At the r2SCAN meta-GGA level, K2AgAuO4 in P-1 (remark: doubtful: it includes the strain energy of another functional's geometry) shows an excess enthalpy over a mechanical mixture of P21/c KAgO2 and P21/c KAuO2 of -0.404 meV/atom.